Calculated properties

According to HISS, a Rh substitutional on Hf in HfZrO4 (space group No. 7) (spin state with total moment 0 μB for defect charge -3 and 1 μB for defect charge -4, metastable form of the defect at charge -3) (remark: it has rearranged away from the named sites; one charge is never the lowest (negative U)) has a ΔQ in the one-dimensional configuration coordinate diagram (-3/-4) of 4.32 amu^½ Å and a ΔR_max between charge states -3 and -4 of 0.53 Å.

At the r2SCAN meta-GGA level, an O interstitial paired with an O substitutional on N in β-Si3N4 (space group No. 176) (N site surrounded by 3 Si atoms averaging 1.74 Å away, m_tot(q = -2) = 1 μB, m_tot(q = -3) = 0 μB) (remark: one charge is never the lowest (negative U)) shows a ΔQ in the one-dimensional configuration coordinate diagram (-2/-3) of 5.32 amu^½ Å and a ΔR_max between charge states -2 and -3 of 0.98 Å.

At the DD-r2SCAN level, a W substitutional on In paired with antisite Ga on the Zn sublattice in InGaZnO4 (space group No. 10) (ordered-cation cell, In site, coordination number 6 (O), d_avg = 2.19 Å, M = 1 μB (q = +3), M = 2 μB (q = +2)) (remark: the pair isn't bound at some charges) shows a ΔQ in the one-dimensional configuration coordinate diagram (+3/+2) of 2.01 amu^½ Å and a ΔR_max between charge states +3 and +2 of 0.15 Å.

According to HISS, interstitial Ta in alpha-Al2O3 (space group R-3c) (net spin 2 μB at charge -1 and 1 μB at charge -2, in a metastable form at charge -1) (remark: one charge is never the lowest (negative U)) has a ΔQ in the one-dimensional configuration coordinate diagram (-1/-2) of 2.07 amu^½ Å and a ΔR_max between charge states -1 and -2 of 0.17 Å.